DFT results

[PBEsol] BaCaNi2Ru2Ge4 in C222: longitudinal wave velocity of the polycrystalline aggregate = 4.653 km s⁻¹, polycrystalline shear wave velocity = 2.688 km s⁻¹, θ_D from the mean sound velocity = 338.0 K
[HSE06] Y2Co2RhGe in C2/m: longitudinal wave velocity of the polycrystalline aggregate = 4.939 km s⁻¹, polycrystalline shear wave velocity = 2.411 km s⁻¹, θ_D from the mean sound velocity = 318.9 K
[PBEsol] Ca2ThTe2S2 in Cmmm: longitudinal wave velocity of the polycrystalline aggregate = 3.575 km s⁻¹, polycrystalline shear wave velocity = 1.948 km s⁻¹, θ_D from the mean sound velocity = 208.3 K
[PET-OMAD-S (machine-learned potential)] Ca3NF3 in Pm-3m: longitudinal wave velocity of the polycrystalline aggregate = 7.341 km s⁻¹, polycrystalline shear wave velocity = 4.569 km s⁻¹, θ_D from the mean sound velocity = 603.2 K